HSE06 run on NbTaHg2H2S4 (P-6m2, #187) finished: computed band gap = 0.46 eV
r2SCAN run on BeY6I12 (Pm, #6) finished: formation energy = -1.26 eV/atom
r2SCAN run on Mn4CuGa2 (I4/mmm), (105) surface finished: surface energy = 1.45 J/m2
r2SCAN run on WSc2C3 (C2/m, #12) finished: bulk modulus = 210 GPa